formula; symmetry; theory; remark; formation enthalpy [eV atom⁻¹]
orthorhombic ZnVO3; Cmcm; vdW-DF; doubtful: it includes the strain energy of another functional's geometry; -2.32